Within PET-OMat-S (machine-learned potential), TiMo5Ge2 (space group P-4m2) (at 12 GPa) is found to have an average volume per atom of 14.5 A^3/atom.